crystal  system  functional  remark  log10 of the binding constant at 25 °C
the aqueous equilibrium [LaF2(H2O)6]⁺ + F⁻ ⇌ [LaF3(H2O)5] + H2O  -  LC-ωPBE-D3(BJ)/SMD//B3LYP-D4 with no outer waters  the same calculation in ωB97M-V/SMD missed its lab check; the method's mean absolute error on like measurements is 8.8 log units  8.6
aqueous 1:1 reaction of [Ga(H2O)6]³⁺ with the CO3²⁻ anion yielding [Ga(HCO3)(OH)(H2O)4]⁺ plus H2O  ligand, in any protonation state: carbonate  LC-ωPBE-D3(BJ)/SMD//B3LYP-D4 with no outer waters  the same calculation in ωB97M-V/SMD missed its lab check; the method's mean absolute error on like measurements is 8.8 log units  29.9